Calculated properties

hybrid DFT (HSE06) predicts that In7AlSb8 (Amm2) (-1% uniaxial strain along [010]) has a mean atomic volume of 34.1 Å3/atom.